When near-interface Ge dangling bond (back bonds: 2 Ge, 1 O) in GeO2 on Ge(001) (0.9 Å into the Ge from interface 1, total charge 0, reaction: Ge• + HF → Ge-F + H) is calculated with r2SCAN+rVV10 (remark: one path at one site in one model; a route with other bond changes is lower; an end point may not be fully relaxed; more than one step, with one saddle converged; not checked against measurements), the ΔETS vs. DB⁰ + HF(g) is 1.23 eV.

When near-interface Ge dangling bond (back bonds: 2 Ge, 1 O) in Al2O3 on Ge(001) (0.9 Å into the Ge from interface 1, the upper (001) face of Ge against Al2O3, total charge 0, reaction: Ge• + HF → Ge-F + H) is calculated with LC-ωPBE (remark: one path at one site in one model; the released atom ends up bonded, not free; not checked against measurements), the ΔETS vs. DB⁰ + HF(g) is 0.70 eV.